Calculated properties

According to RPBE//rev-vdW-DF2, HCOOH* dissociation into HCO* and OH* on Ru(0001) with 9.8 preadsorbed CO per nm² (1.02 nm² cell) (remark: the barrier may be too high, as the path starts above the reactants' lowest state) has an activation barrier relative to the adsorbed reactant of 1.59 eV, a reverse reaction barrier with respect to separately adsorbed products of 1.04 eV and a transition-state energy relative to that on the clean surface, both referenced to the gas phase of 1.12 eV.
At the rev-vdW-DF2 level, the reaction MoF6* → MoF5* + F* on Mo(110) (remark: this method missed its lab check; an adsorbed state has a lower form, perhaps behind a barrier; the saddle is mainly another motion than the bond's breaking) shows an activation barrier relative to the adsorbed reactant of 0.65 eV.